DFT results

Task: estimate the r²SCAN+rVV10 result for triclinic C13H11NO (P-1).
Answer: mean C Bader volume 10.3 Å^3, mean H Bader volume 5.7 Å^3, mean O Bader volume 18.0 Å^3 and mean N Bader volume 13.7 Å^3

Q: What does r²SCAN give for orthorhombic VBiSr2O6 (Cmc2_1)?
A: The energy above the convex hull is 0.0 meV per atom, the atomisation energy per atom is 5.44 eV per atom, the theoretical density is 5.33 g/cm3 and the spin-orbit-corrected formation energy per atom is -2.640 eV per atom.

Q: What does r²SCAN give for rhombohedral NaICl2 (R-3m)?
A: The r2SCAN E_g w/o SOC is 1.45 eV.

Task: estimate the r²SCAN shifted to the HSE06 gap result for orthorhombic AlLiNa2As2 (Cmce).
Answer: refractive index at 589 nm for light polarized along a 3.19, real part of the refractive index for E ∥ b at 589 nm 2.95 and refractive index at 589 nm for light polarized along c 3.13

Q: What does r²SCAN give for cubic Cu3YBa4O9 (Pm-3n)?
A: The real dielectric function ε_1(633 nm) is 2.5 and the imaginary part of the dielectric function at 633 nm is 0.90.

Q: What does r²SCAN give for cubic Sc2CaO4 (Fd-3m)?
A: The V_zz(Ca) is 0.00 ×10²¹ V/m², the V_zz(Sc) is -3.42 ×10²¹ V/m², the Sc-site field-gradient asymmetry parameter is 0.00, the unsigned quadrupole coupling constant (QCC) of Sc is 18.2 MHz, the highest ν_NQR(Sc) is 3.89 MHz and the V_zz(O) is -1.81 ×10²¹ V/m².

Q: What does r²SCAN give for monoclinic AuPd6Sr2Ge (C2/m)?
A: The volume-normalized absorption cross section of a small nanosphere in water (400–700 nm) is 19 μm²/μm³ and the volume-normalized absorption cross section of a small nanosphere in water (700–1350 nm) is 6.2 μm²/μm³.

Q: What does r²SCAN give for rhombohedral Ti4MgS8 (R-3m)?
A: The electron occupation of the 3d subshell per titanium atom is 2.6, the band center ε_3d − E_F of occupied Ti states is -3.53 eV, the electron occupation of the 3p subshell per sulfur atom is 4.7 and the band center ε_3p − E_F of occupied S states is -3.78 eV.

Q: What does r²SCAN shifted to the HSE06 gap give for orthorhombic Ba3B2N4 (P2_12_12_1)?
A: The direct-transition absorption onset at α = 1 × 10⁴ cm⁻¹ is 3.85 eV, the calculated energy difference ΔE (absorption onset minus band gap) is 0.28 eV, the direct-transition absorption onset at α = 10 × 10⁴ cm⁻¹ is 4.09 eV, the coefficient of direct absorption for 589 nm light is 0.00 per μm and the ideal solar cell efficiency for a 0.5 μm thick absorber with direct absorption only is 0.2 %.

Task: estimate the r²SCAN result for hexagonal PtCoFe (P6_3/mmc).
Answer: volume per atom 12.9 Å^3/atom

Task: estimate the r²SCAN+rVV10 result for C4H8F4MoN2O4Zn (P3121).
Answer: mean F Bader volume 14.2 Å^3

Task: estimate the r²SCAN+rVV10 result for monoclinic ordered Hg0.5Cd0.5Se (Cm).
Answer: band gap pressure coefficient 31.1 meV/GPa, calculated bandgap volume deformation potential α_V -1.66 eV, calculated volume deformation potential of the minimum direct band gap -1.66 eV and K 53.4 GPa

Task: estimate the r²SCAN+rVV10 result for ZrOSCl6 (P21/c).
Answer: band gap pressure coefficient -112 meV/GPa, calculated bandgap volume deformation potential α_V 0.92 eV, calculated volume deformation potential of the minimum direct band gap 0.80 eV and K 8.2 GPa

Task: estimate the r²SCAN result for FeNi3Rh (Cmcm).
Answer: electron occupation of the 3d subshell per iron atom 6.5, band center ε_3d − E_F of occupied Fe states -3.39 eV, electron occupation of the 3d subshell per nickel atom 8.8, band center ε_3d − E_F of occupied Ni states -2.28 eV, electron occupation of the 4d subshell per rhodium atom 8.4 and band center ε_4d − E_F of occupied Rh states -3.07 eV

Q: What does r²SCAN+SOC give for orthorhombic CuYPbS3 (Pnma)?
A: The band gap E_g including spin-orbit coupling (r2SCAN) is 1.46 eV.

Q: What does r²SCAN give for hexagonal Sn4Ga2Mn6Hf (P6/mmm)?
A: The NN Mn–Ga separation is 2.57 Å, the NN Mn–Sn separation is 2.87 Å and the NN Hf–Sn separation is 2.92 Å.

Q: What does r²SCAN give for orthorhombic CuBaAs2 (Fmm2)?
A: The volume per atom is 24.4 Å^3/atom.

Q: What does r²SCAN give for orthorhombic BiSnAg6 (Pmm2)?
A: The electron occupation of the 6s subshell per bismuth atom is 1.9, the band center ε_6s − E_F of occupied Bi states is -11.20 eV, the electron occupation of the 6p subshell per bismuth atom is 3.8 and the band center ε_6p − E_F of occupied Bi states is -3.32 eV.

Task: estimate the r²SCAN shifted to the HSE06 gap result for RaFe2S4 (I4/m).
Answer: ordinary refractive index at 589 nm 2.74 and refractive index at 589 nm for light polarized along c 3.14

Task: estimate the r²SCAN result for tetragonal Ga2Sc6CO (P4/mmm).
Answer: ΔH_f -1.23 eV per atom

Q: What does r²SCAN give for cubic AgK3 (Fm-3m) (remark: metallic, and in good metals electrons carry most of the heat)?
A: The ratio of bulk modulus to shear modulus is 4.20, the speed of longitudinal sound waves is 2.07 km/s, the shear-wave speed c_s is 0.88 km/s, the average speed of sound is 1.00 km/s, the T_Debye is 84 K and the minimum lattice thermal conductivity κ_min is 0.17 W/m-K.

Q: What does r²SCAN give for orthorhombic Rh3GeBi2 (Cmc2_1)?
A: The electron occupation of the 6s subshell per bismuth atom is 1.7, the band center ε_6s − E_F of occupied Bi states is -11.33 eV, the electron occupation of the 6p subshell per bismuth atom is 3.0 and the band center ε_6p − E_F of occupied Bi states is -3.58 eV.

Task: estimate the HSE result for RbNaZrS3 (C2/c).
Answer: calculated smallest direct gap 2.97 eV and bandgap calculated with spin–orbit coupling (SOC) 2.89 eV

Task: estimate the r²SCAN+rVV10 result for triclinic C10H12Br10S8 (P-1).
Answer: C11 22.5 GPa, C12 11.1 GPa, C13 6.2 GPa, C22 18.4 GPa, C23 3.5 GPa and C33 26.4 GPa

Q: What does r²SCAN give for monoclinic MoSc2C2 (C2/c)?
A: The plasma frequency ω_p is 2.98 eV, the Fermi velocity v_F (rms) is 3.18 ×10⁵ m/s, the ρ·λ is 18.6 ×10⁻¹⁶ Ω m², the minimum unscreened plasma frequency is 2.69 eV, the max. plasma freq. is 3.28 eV and the ρ_0λ along the best axis is 15.6 ×10⁻¹⁶ Ω m².

Q: What does r²SCAN give for orthorhombic Cu4Ca3 (Cmcm)?
A: The D(E_F) is 0.54 per eV per atom.

Q: What does r²SCAN+SOC give for monoclinic HgBa2B2S6 (C2/m)?
A: The spin splitting of the valence band is 0.00 meV, the VB spin-splitting coefficient α is 0.00 eV Å, the spin splitting of the conduction band is 0.00 meV and the spin-splitting coefficient α for conduction electrons is 0.00 eV Å.

Task: estimate the r²SCAN+rVV10 shifted to the HSE06 gap result for monoclinic Ge3Se2I2 (C2/m).
Answer: calculated energy difference ΔE (absorption onset minus band gap) 0.10 eV, direct-transition absorption onset at α = 10 × 10⁴ cm⁻¹ 1.62 eV, coefficient of direct absorption for 589 nm light 29 per μm and ideal solar cell efficiency for a 0.5 μm thick absorber with direct absorption only 30.2 %

Task: estimate the r²SCAN result for orthorhombic Mo5Nb6Ta (Cmmm).
Answer: D(E_F) 0.65 per eV per atom

Q: What does r²SCAN give for ScTaFe2 (P4/mmm)?
A: The interband contribution to ε_2 at 0.5 eV is 53, the interband contribution to ε_2 at 0.75 eV is 39, the interband contribution to ε_2 at 1 eV is 27, the interband contribution to ε_2 at 1.25 eV is 24, the interband contribution to ε_2 at 1.5 eV is 25 and the interband contribution to ε_2 at 2 eV is 24.

Task: estimate the r²SCAN result for monoclinic Ga4Ni2La3 (C2/m).
Answer: 450 nm reflectance 54 %, 550 nm reflectance 50 %, 633 nm reflectance 54 % and 650 nm reflectance 55 %

Q: What does r²SCAN give for NaLiO (P4/nmm)?
A: The NN Li–O separation is 1.98 Å and the NN Na–O separation is 2.35 Å.